{"formula": "HfZrO4", "sg": "Pc", "xc": "DFT-PBEsol", "computed bandgap [eV]": 3.9}
{"formula": "GeO₇Sc₂Si", "sg": "Cm", "xc": "DFT (LDA)", "computed bandgap [eV]": 4.5}
{"formula": "SrAl2ZrO6", "sg": "P4/mmm", "xc": "DFT-PBEsol", "computed bandgap [eV]": 1.7}
{"formula": "Sc3GaO6", "sg": "R3", "case": "+1.2% uniaxial strain along [1-100]", "xc": "DFT (LDA)", "computed bandgap [eV]": 4.2}
{"formula": "Hf₂KLaO₆", "sg": "P4/mmm", "case": "pressure: 3 GPa", "xc": "HSE06@PBE", "computed bandgap [eV]": 5.3}
{"formula": "CNiO₃", "sg": "R3̄c", "case": "+1% equibiaxial strain in (0001)", "xc": "DFT-r2SCAN", "computed bandgap [eV]": 3.0}
{"formula": "As₂Ga₃Sb", "sg": "P3m1", "xc": "r²SCANh", "computed bandgap [eV]": 0.5}
{"formula": "MoNb₂S₈W", "sg": "Cm", "case": "-1.2% equibiaxial strain in (100)", "xc": "PBE+D3(BJ)", "computed bandgap [eV]": 0.0}
{"formula": "AlInO₃", "sg": "P6₃/mmc", "xc": "DFT-PBEsol", "computed bandgap [eV]": 2.3}
{"formula": "GeSi₃", "sg": "P4̄m2", "case": "-4.5% equibiaxial strain in (001)", "xc": "DFT-HSE06", "computed bandgap [eV]": 0.4}
{"formula": "InN₅Sc₄", "sg": "C2/m", "case": "uniaxial [010] strain of -1.5%", "xc": "DFT-PBE", "computed bandgap [eV]": 0.7}
{"formula": "Ag₃Li", "sg": "Pm3̄m", "xc": "DFT (LDA)", "computed bandgap [eV]": 0.0}
{"formula": "Pb2ZrSnO6", "sg": "P4/mmm", "xc": "B3LYP", "computed bandgap [eV]": 4.1}
{"formula": "Ge4SeS3", "sg": "R3m", "xc": "PBE0", "computed bandgap [eV]": 1.4}
{"formula": "AlGaN₂", "sg": "P3m1", "case": "+0.5% equibiaxial strain in (0001)", "xc": "GW (G0W0 from PBEsol)", "computed bandgap [eV]": 4.3}
{"formula": "TaO2F", "sg": "P4/mmm", "xc": "WC", "computed bandgap [eV]": 1.5, "experiment": "TaO2F (Pm-3m): optical gap 4.1 eV (powder, diffuse reflectance)"}
{"formula": "rhombohedral I₃Sb", "sg": "R3̄", "case": "-0.5% equibiaxial strain in (0001)", "xc": "HSE06@PBE", "computed bandgap [eV]": 2.6, "experiment": "unstrained I3Sb (R-3): band gap 2.3 eV"}
{"formula": "As₃Ga₃In₂P₂", "sg": "Imm2", "case": "uniaxial [001] strain of -1.5%", "xc": "DFT-PBEsol", "computed bandgap [eV]": 0.3}
{"formula": "SSeZn₂", "sg": "P3m1", "case": "(0001)-plane biaxial strain: +1.5%, cell clamped out of plane", "xc": "HSE06@PBE", "computed bandgap [eV]": 2.7}
{"formula": "MgO₆V₂", "sg": "C2/m", "case": "pressure: 2.5 GPa", "xc": "DFT-PBE", "computed bandgap [eV]": 2.6}
{"formula": "AlBN₂", "sg": "P3m1", "xc": "DFT-PBEsol", "computed bandgap [eV]": 3.9}
{"formula": "SSe₂TeZn₄", "sg": "Fmm2", "xc": "mBJ", "computed bandgap [eV]": 2.7}
{"formula": "I₃P", "sg": "R3̄", "xc": "DFT-HSE06", "computed bandgap [eV]": 2.7}
{"formula": "BiLiSe₃", "sg": "R3̄c", "xc": "DFT-HSE06", "computed bandgap [eV]": 0.0}
{"formula": "MgO₂Zn", "sg": "P4/mmm", "case": "+3% equibiaxial strain in (001)", "xc": "DFT-r2SCAN", "computed bandgap [eV]": 2.0, "experiment": "Mg0.5Zn0.5O (alloy): band gap 4.5 eV (film, metastable solid solution)"}
{"formula": "HfPtSi", "sg": "F4̄3m", "xc": "GW (G0W0 from PBE)", "computed bandgap [eV]": 1.6}
{"formula": "SnGeO2", "sg": "P4/nmm", "xc": "PBE0@PBE", "computed bandgap [eV]": 2.2}
{"formula": "PtS₂Se₂Zr", "case": "free-standing 2D crystal", "xc": "HSE06@PBE", "computed bandgap [eV]": 1.2}
{"formula": "WS2", "case": "sheet", "xc": "revPBE", "computed bandgap [eV]": 1.8}
{"formula": "AsFe₃O₇", "sg": "R3m", "case": "ISPIN = 1", "xc": "DFT-PBE", "remark": "doubtful", "computed bandgap [eV]": 0.0}
{"formula": "As₂B₈P₃Sb₃", "sg": "P3m1", "xc": "revPBE", "remark": "doubtful: so small a gap may close between the k-points", "computed bandgap [eV]": 0.0}
{"formula": "O₆SiSnZn₂", "sg": "R3", "xc": "PBE+D3(BJ)", "computed bandgap [eV]": 1.8}